- Th3Rh7Be2 (R-3m), neutral Th vacancy: r2SCAN ΔM_tot per vacancy 0.00 Bohr magnetons
- Mg2MnGa3 (Cmcm, No. 63), neutral Mn vacancy (V_Mn): r2SCAN ΔM_tot per vacancy 2.37 Bohr magnetons
- Pd3Cu (I4/mmm, No. 139), neutral Pd vacancy (V_Pd): r2SCAN ΔM_tot per vacancy -1.92 Bohr magnetons
- ScTi4N5 (I4/m, No. 87), neutral N vacancy (V_N): r2SCAN ΔM_tot per vacancy 0.00 Bohr magnetons
- Tl2Zr3Te6 (C2/m, No. 12), neutral Zr vacancy (V_Zr): r2SCAN ΔM_tot per vacancy 0.00 Bohr magnetons
- Sr2VN3 (C2/c, No. 15), neutral N vacancy (Vac_N): r2SCAN ΔM_tot per vacancy 1 Bohr magnetons
- Mg2HgF6 (P4_2/mnm, No. 136), neutral F vacancy (V_F): r2SCAN+rVV10 ΔM_tot per vacancy 1 Bohr magnetons
- Pd3Bi2As (Cmc2_1, No. 36), neutral Bi vacancy (V_Bi): r2SCAN ΔM_tot per vacancy 0.00 Bohr magnetons
- Gd3Y13O24 (P1, No. 1), neutral Gd vacancy (V_Gd): r2SCAN ΔM_tot per vacancy 8 Bohr magnetons
- SrAgHg (Pnma, No. 62), neutral Sr vacancy (V_Sr): r2SCAN ΔM_tot per vacancy 0.00 Bohr magnetons
- EuPd2Al (Pnma, No. 62), neutral Al vacancy (V_Al): r2SCAN ΔM_tot per vacancy -0.14 Bohr magnetons
- SrCd2As2 (P-3m1), neutral Cd vacancy: r2SCAN ΔM_tot per vacancy 0.00 Bohr magnetons
- HfTi2O (Cmmm, No. 65), neutral O vacancy (V_O): r2SCAN ΔM_tot per vacancy 0.00 Bohr magnetons
- BiCu2O4 (I4_1/a, No. 88), neutral O vacancy (V_O): r2SCAN ΔM_tot per vacancy 0.00 Bohr magnetons
- magnesium zirconium trioxide (R-3, No. 148), neutral Zr vacancy (V_Zr): r2SCAN ΔM_tot per vacancy 0.00 Bohr magnetons
- Cd4TeSe2S (I-42m, No. 121), neutral Cd vacancy (V_Cd): r2SCAN+rVV10 ΔM_tot per vacancy 0.00 Bohr magnetons